Si-I, Au_Si, charge 0, spin 1/2, about C1 symmetry, nucleus: Si with 4 Si at 2.35 to 2.36 Å, 7.79 Å from the atom with the most spin by r²SCAN on HSE06 geometries (remark: not the lowest state that a search found; the ground state is unsure) → net spin on the atom (in its Voronoi cell) 0.031 electrons